Computed values

crystal & system & functional & remark & result \\
\hline
amorphous HfO$_{2}$ with 6.7 OH/nm² & reaction Ge2H6 → GeH2(GeH3)* + H*, 1.19 nm² cell, gas at 10 Pa & transition-state theory on ωB97M-V//r²SCAN+rVV10 & r2SCAN+rVV10 missed its lab check on sticking probabilities; one patch of a glass that a learned potential made; other bonds change too; the product can fall back, so it assumes a further step that takes 1 s; the product is barely a minimum; with estimated vibrations & log10 of the net rate per site in s⁻¹ at 150 °C, for this reaction in the absence of competing ones -22.0; log10 of the net rate per site in s⁻¹ at 250 °C, for this reaction in the absence of competing ones -20.3; log10 of the net rate per site in s⁻¹ at 350 °C, for this reaction in the absence of competing ones -19.1; log10 of the net rate per site in s⁻¹ at 450 °C, for this reaction in the absence of competing ones -18.3 \\
clean Cu(111) & reaction HfCpCl3 → Hf(C5H5)Cl2* + Cl* (HfCpCl3 = trichloro(cyclopentadienyl)hafnium) at a full inhibitor layer of acetic acid (bound by AcOH → C2H3O2* + ½ H2; 6.7 per nm²), less one molecule per cell,, 1.48 nm² cell, gas at 10 Pa & transition-state theory on rev-vdW-DF2//r²SCAN+rVV10 & not checked against measurements; from a constrained structure, not a true saddle; the inhibitors move aside, over an unknown barrier; the product can fall back, so it assumes a further step that takes 1 s; the top may be a constrained point on the way into the layer; with estimated vibrations & log10 of the net rate per site in s⁻¹ at 150 °C, for this reaction in the absence of competing ones -8.1; log10 of the net rate per site in s⁻¹ at 250 °C, for this reaction in the absence of competing ones -9.2; log10 of the net rate per site in s⁻¹ at 350 °C, for this reaction in the absence of competing ones -9.9 \\
clean Mo(110) & reaction AlCl3 → AlCl* + Cl* + Cl* at a full inhibitor layer of (dimethylamino)trimethylsilane (bound by SiMe3(NMe2) → SiC5H14N* + ½ H2; 2.0 per nm²), 1.54 nm² cell, gas at 10 Pa & transition-state theory on optB88-vdW//r²SCAN+rVV10 & not checked against measurements; a higher saddle may lie on the way; the inhibitors move aside, over an unknown barrier; with estimated vibrations & log10 of the net rate per site in s⁻¹ at 150 °C, for this reaction in the absence of competing ones 4.2; log10 of the net rate per site in s⁻¹ at 250 °C, for this reaction in the absence of competing ones 3.8; log10 of the net rate per site in s⁻¹ at 350 °C, for this reaction in the absence of competing ones 3.3 \\
β-Si3N4(0001) with 6.0 OH and 6.0 NH per nm², carrying the product of O-H* + Mo(MeCp)(CO)2(NO) → O-Mo(CO)2(NO)* + MeCpH & reaction Mo(CO)2(NO)* + H2 → Mo(CO)(NO)(H2)* + CO, 1.50 nm² cell, gas at 10 Pa & transition-state theory on HSE06-D3(BJ)//r²SCAN+rVV10 & not checked against measurements; a higher saddle may lie on the way; the precursor's own reaction is doubtful; the saddle may be that of another motion; the slab has a lower form & log10 of the net rate per site in s⁻¹ at 150 °C, for this reaction in the absence of competing ones -8.3; log10 of the net rate per site in s⁻¹ at 250 °C, for this reaction in the absence of competing ones -5.9; log10 of the net rate per site in s⁻¹ at 350 °C, for this reaction in the absence of competing ones -4.3; log10 of the net rate per site in s⁻¹ at 450 °C, for this reaction in the absence of competing ones -3.2 \\
clean Ru(0001) & reaction Ru(chd)(CO)3 → Ru(chd)(CO)2* + CO* (Ru(chd)(CO)3 = tricarbonyl(1,3-cyclohexadiene)ruthenium) at a full inhibitor layer of (dimethylamino)trimethylsilane (bound by SiMe3(NMe2) → SiC5H14N* + ½ H2; 1.9 per nm²), 1.57 nm² cell, gas at 10 Pa & transition-state theory on optB88-vdW//r²SCAN+rVV10 & not checked against measurements; from a constrained structure, not a true saddle; may include the layer's own decomposition; the inhibitors move aside, over an unknown barrier; the rate leaves out the wait in a deeper state, so may be far too fast; the top may be a constrained point on the way into the layer; with estimated vibrations & log10 of the net rate per site in s⁻¹ at 150 °C, for this reaction in the absence of competing ones 4.2 \\
amorphous SiO$_{2}$ with 4.1 OH/nm² & reaction O-H* + Ru(acac)3 → O-Ru(acac)2* + Hacac (Ru(acac)3 = tris(acetylacetonato)ruthenium) at a full inhibitor layer of bis(dimethylamino)dimethylsilane (bound by SiMe2(NMe2)2 + H* → SiC4H12N* + C2H7N; 2.1 per nm²), less one molecule per cell,, 1.45 nm² cell, gas at 10 Pa & transition-state theory on optB88-vdW//r²SCAN+rVV10 & not checked against measurements; one patch of a glass that a learned potential made; the reference layer relaxed to a lower form; the slab has a lower form; with estimated vibrations & log10 of the net rate per site in s⁻¹ at 150 °C, for this reaction in the absence of competing ones -6.3; log10 of the net rate per site in s⁻¹ at 250 °C, for this reaction in the absence of competing ones -2.3; log10 of the net rate per site in s⁻¹ at 350 °C, for this reaction in the absence of competing ones -2.0 \\
amorphous MoO3 with 4.1 OH per nm² (a model of molybdenum's native oxide) & reaction O-H* + HfCl4 → O-HfCl3* + HCl at a full inhibitor layer of bis(dimethylamino)dimethylsilane (bound by SiMe2(NMe2)2 + H* → SiC4H12N* + C2H7N; 2.0 per nm²), 1.46 nm² cell, gas at 10 Pa & transition-state theory on optB88-vdW//r²SCAN+rVV10 & not checked against measurements; from a constrained structure, not a true saddle; one patch of a glass that a learned potential made; the products lie above the transition state; the separated products may be too high; the top may be a constrained point on the way into the layer; with estimated vibrations & log10 of the net rate per site in s⁻¹ at 150 °C, for this reaction in the absence of competing ones 4.1; log10 of the net rate per site in s⁻¹ at 250 °C, for this reaction in the absence of competing ones 4.1; log10 of the net rate per site in s⁻¹ at 350 °C, for this reaction in the absence of competing ones 4.0 \\
model native oxide of W: a-WO$_{3}$, 4.1 OH nm⁻² & reaction C4H10O3P* + H2O → BuPO3H2 + OH* at a full inhibitor layer of butylphosphonic acid (bound by BuPO3H2 + OH* → PC4H10O3* + H2O; 1.4 per nm²), 1.46 nm² cell, gas at 10 Pa & transition-state theory on HSE06-D3(BJ)//r²SCAN+rVV10 & r2SCAN+rVV10 missed its lab check on layers' densities and losses; an approximate top, which may be no true saddle; an unconfirmed saddle; one patch of a glass that a learned potential made; with estimated vibrations & log10 of the net rate per site in s⁻¹ at 150 °C, for this reaction in the absence of competing ones -14.0; log10 of the net rate per site in s⁻¹ at 250 °C, for this reaction in the absence of competing ones -10.7; log10 of the net rate per site in s⁻¹ at 350 °C, for this reaction in the absence of competing ones -8.4; log10 of the net rate per site in s⁻¹ at 450 °C, for this reaction in the absence of competing ones -6.8 \\
clean TiN(100) & reaction [C8H17S]* + Ru(EtCp)2 → EtCp* + [C8H17S]Ru(EtCp) (Ru(EtCp)2 = bis(ethylcyclopentadienyl)ruthenium) at a full inhibitor layer of 1-octanethiol (bound by OctSH → C8H17S* + ½ H2; 5.6 per nm²), 1.78 nm² cell, gas at 10 Pa & transition-state theory on r²SCAN+rVV10 & not checked against measurements; from a constrained structure, not a true saddle; its electronic state is in doubt; the final products' energy is unknown; with estimated vibrations & log10 of the net rate per site in s⁻¹ at 150 °C, for this reaction in the absence of competing ones -150.2; log10 of the net rate per site in s⁻¹ at 250 °C, for this reaction in the absence of competing ones -121.7; log10 of the net rate per site in s⁻¹ at 350 °C, for this reaction in the absence of competing ones -102.3 \\
wurtzite CoO(0001) with 5.7 bridging OH per nm² (a model of cobalt's native oxide) & reaction Mo(cht)(CO)3 → C10H7MoO3* + H* (by C-H scission, and then H2O leaves to the gas, taking the surface's OH with it; Mo(cht)(CO)3 = tricarbonyl(cycloheptatriene)molybdenum), 1.40 nm² cell, gas at 10 Pa & transition-state theory on HSE06-D3(BJ)//r²SCAN+rVV10 & r2SCAN+rVV10 missed its lab check on sticking probabilities; a lower path may exist; an upper limit; includes a rearrangement of the surface; the adsorbed molecule has a nearly broken bond & log10 of the net rate per site in s⁻¹ at 150 °C, for this reaction in the absence of competing ones -5.2; log10 of the net rate per site in s⁻¹ at 250 °C, for this reaction in the absence of competing ones -3.9; log10 of the net rate per site in s⁻¹ at 350 °C, for this reaction in the absence of competing ones -3.5; log10 of the net rate per site in s⁻¹ at 450 °C, for this reaction in the absence of competing ones -3.1 \\
hydroxylated h-La$_{2}$O$_{3}$(0001) with 10.0 OH nm⁻² & reaction [C4H9S]* + MoCl5 → Cl* + [C4H9S]MoCl4 at a full inhibitor layer of butanethiol (bound by BuSH + OH* → C4H9S* + H2O; 5.8 per nm²), 1.20 nm² cell, gas at 10 Pa & transition-state theory on r²SCAN+rVV10 & not checked against measurements; a higher saddle may lie on the way; an unconfirmed saddle; other bonds change too; the slab has a lower form; the surface has many forms, and lower ones may exist; with estimated vibrations & log10 of the net rate per site in s⁻¹ at 250 °C, for this reaction in the absence of competing ones -24.0; log10 of the net rate per site in s⁻¹ at 400 °C, for this reaction in the absence of competing ones -18.9; log10 of the net rate per site in s⁻¹ at 550 °C, for this reaction in the absence of competing ones -15.7 \\
clean W(110) & reaction [C2H3O2]* + MoO2(acac)2 → acac* + [C2H3O2]MoO2(acac)* (MoO2(acac)2 = bis(acetylacetonato)dioxomolybdenum) at a full inhibitor layer of acetic acid (bound by AcOH → C2H3O2* + ½ H2; 7.4 per nm²), less one molecule per cell,, 1.48 nm² cell, gas at 10 Pa & transition-state theory on optB88-vdW//r²SCAN+rVV10 & not checked against measurements; from a constrained structure, not a true saddle; its electronic state is in doubt; the final products' energy is unknown; with estimated vibrations & log10 of the net rate per site in s⁻¹ at 150 °C, for this reaction in the absence of competing ones -70.6; log10 of the net rate per site in s⁻¹ at 250 °C, for this reaction in the absence of competing ones -58.3; log10 of the net rate per site in s⁻¹ at 350 °C, for this reaction in the absence of competing ones -49.8 \\